First-principles data

1. MoI4 adsorbed on the silicon-terminated (112) face of tetragonal MoSi2 already covered with 7.3 hydrogen atoms per square nanometer, supercell area of 1.24 nm²: optB88-vdW//rev-vdW-DF2 (remark: the same calculation in rev-vdW-DF2 missed its lab check on clean surfaces; the surface itself rearranges; the layer rearranges into a higher form than its reference, and a lower one may exist; it may split as it lands; an adsorbed state may be short-lived) change in adsorbate binding energy from the clean surface (positive = weakened, negative = strengthened) 1.43 eV
2. AlCl3* dissociation to AlCl2* + Cl* over Al-precovered, Al-terminated Al3Ta(110) (17.2 adatoms/nm²), supercell area of 1.4 nm²: harmonic transition-state theory on rev-vdW-DF2 (remark: this method missed its lab check on clean surfaces' barriers; the saddle has no imaginary mode on a rigid slab; may be too fast, as any rise to the separated fragments isn't counted) log10 of the forward rate constant in s⁻¹ at 200 °C 10.5, log10 of the forward rate constant in s⁻¹ at 300 °C 10.9, log10 of the forward rate constant in s⁻¹ at 400 °C 11.2, log10 of the reactive sticking coefficient at 300 °C 0.0
3. pyridine adsorbed on GaN(0001), with H on three in four of the top Ga atoms, 0.95 intact molecules per nm²: r²SCAN+rVV10 (remark: the slab has an unscreened polarization field; at best metastable, as a reacted form is lower in r2SCAN+rVV10; a bond of the surface opens) closest bonding distance of adsorbate N to surface Ga 2.06 Å, largest C-C bond length change upon adsorption -0.011 Å
4. an O vacancy in amorphous In-W-Zn oxide (In:W:Zn = 3:1:2), mean over sites: HISS (remark: a learned potential made the glass; not checked against measurements) lowest single-hop barrier, charge +2, vacancy moving 0.75 eV
5. SiH2I2 adsorbed on Si-terminated tetragonal WSi2(112) precovered with 8.0 Cl per nm², 1.24 nm² cell: rev-vdW-DF2 (remark: the surface itself rearranges; the layer rearranges into a lower form than its reference; the layer has a lower arrangement that the search missed; may include a further rebuilding of the surface) net QTAIM charge on the adsorbate 0.05 e, work function shift upon adsorption 0.03 eV, upper end of the adsorbate's harmonic vibrational spectrum 2197 cm^-1
6. reaction Rh(C2H4)2(acac)* → Rh(C2H4)2* + acac* on Rh(111) precovered with 6.4 CH3 per nm², 1.57 nm² cell, acac: acetylacetonate: optB88-vdW//rev-vdW-DF2 (remark: the same calculation in rev-vdW-DF2 missed its lab check on clean surfaces' barriers; the barrier may be too high, as the path starts above the reactants' lowest state; the saddle is mainly another motion than the bond's breaking; it binds differently on the clean surface) coverage-induced shift of the transition-state energy from its clean-surface value, both relative to the gas phase 2.48 eV
7. the gas-phase oxidative addition Ir(C2H4)(acac) + CH4 → IrH(C2H4)(acac)(CH3), acac: acetylacetonate: transition-state theory with Eckart tunneling on ωB97M-V//ωB97X-D3(BJ) (remark: this method missed its lab check on rates; in ωB97M-V at 300 °C it's limited by collisions, so only an upper bound; overstated, as the saddle lies below the reactants; may be far slower at low pressure) log10 per-collision reaction probability (HPL, 100 °C) 0.0, log10 per-collision reaction probability (HPL, 200 °C) 0.0, log10 per-collision reaction probability (HPL, 300 °C) 0.0, log10 per-collision reaction probability (HPL, 400 °C) 0.0
8. V_S near the a-HfO2/1L-MoS2 interface, 1.5 Å into monolayer MoS2 from interface 1, site bonded to 3 Mo: HSE06+D3(BJ) (remark: one site in one model; a nearby site is lower; a lower state of another sort isn't counted; a broken-symmetry spin state; this method missed its lab check) trap level E_t(0/-1) measured from E_V of the MoS2 monolayer 1.43 eV, E_C − ε(0/-1) for monolayer MoS2 0.69 eV, 0/-1 trap level above the valence band edge of amorphous HfO2 2.25 eV, conduction band minimum of amorphous HfO2 minus the (0/-1) charge transition level 3.30 eV, trap level E_t(-1/-2) measured from E_V of the MoS2 monolayer 1.99 eV, E_C − ε(-1/-2) for monolayer MoS2 0.13 eV
9. a (101) superlattice of rutile TiO2 and ZrO2, 1 and 3 cation planes in turn, stress-free, space group Pc, the ideal rutile cell's axes: PBEsol on r²SCAN+rVV10 geometries (remark: this method missed its lab check) aa component of the electronic dielectric tensor 5.26, relative permittivity at optical frequencies for E ∥ b 5.37, high-frequency dielectric constant along c 6.03
10. low quartz (SiO2), Ge-for-Si substitution neighboring an Al-for-Si substitution, total magnetic moment 2 μB for q = +1 and 1 μB for q = 0, metastable configuration at q = +1: DD-r²SCAN (remark: the pair isn't bound at some charges; from an extrapolated curve; such barriers missed their lab check, and real ones can be far lower) classical barrier to hole trapping by the defect in charge state 0, from configuration-coordinate curves 0.02 eV
11. the reaction Ir(EtCp)(chd)* + O* → Ir(chd)* + cyclo[C(CH2CH3)(O)CHCHCHCH]* on Ir(211), chd: 1,3-cyclohexadiene: harmonic transition-state theory on optB88-vdW//rev-vdW-DF2 (remark: the same calculation in rev-vdW-DF2 missed its lab check on barriers; a much lower path may exist; only an estimate, as no saddle converged) log10 of the backward rate constant in site⁻¹ s⁻¹ at 300 °C and unit coverages -23.7
12. HfZrO4 (space group Pc), Si-for-Hf substitution neighboring a N-for-O substitution, polar orthorhombic phase, Hf and Zr in alternate (001) planes, charge +3, on the O site with 2 Hf at 2.04 to 2.13 Å and 1 Zr at 2.17 Å, atom: O with 1 N at 1.47 Å, 1 Hf at 2.12 Å and 1 Zr at 2.35 Å, 1.5 Å from the defect: r2SCAN ground-state Bader charge of O -0.90 e, Δq_Bader(O) relative to the pristine bulk 0.42 e
13. gaseous SiMe3(tBu), name: (tert-butyl)trimethylsilane: binary-encounter-Bethe (BEB) theory on G0W0 levels//ωB97X-D3(BJ) (remark: this method missed its lab check) maximum total electron-impact ionization cross section 25.3 Å²
14. amorphous Ga-Zn mixed oxide with a molar Ga-to-Zn ratio of 1:5, O atom (neighbours Ga at 1.84 Å (which has 4 O), Zn at 1.90 Å (4 O), Zn at 1.96 Å (4 O); 3.99 Å from the defect) at an O vacancy holding two H (charge 0; as two H on metals; the missing O was bonded to 4 Zn; nearest metals Zn at 1.6 Å, Zn at 2.1 Å, Zn at 2.1 Å, Zn at 2.7 Å and Zn at 3.5 Å): r²SCAN ΔSCF (remark: not checked against measurements; a learned potential made the glass; includes a lasting rearrangement of the glass) O 1s core-level binding energy shift relative to the O average in the defect-free film 0.09 eV
15. amorphous In-Ga mixed oxide with a molar In-to-Ga ratio of 1:5, Ga atom (bonded to 5 O; 3.95 Å from the defect) at an O vacancy holding one H (charge +1; as H on metal; the missing O was bonded to 1 In and 2 Ga; nearest metals Ga at 1.6 Å, In at 2.3 Å, Ga at 2.7 Å, Ga at 2.9 Å and Ga at 3.2 Å): r2SCAN (remark: not checked against measurements; a learned potential made the glass; includes a lasting rearrangement of the glass; without the cell's charged background, about 0.2 eV higher per unit of positive charge; with the core hole its sign may differ) initial-state chemical shift of the Ga 1s binding energy from its mean in the defect-free film 0.16 eV, Ga 1s binding energy shift without final-state effects, relative to the same atom in the absence of the defect 0.20 eV
16. MgZn3Se4 (space group P-43m), Na-for-Zn substitution, ordered phase of the alloy: DD-RSH-CAM (remark: a lower state may be missing; a further charge may be stable; this method missed its lab check) upper limit of the stable charge-state range 1 e, minimum stable charge state -1 e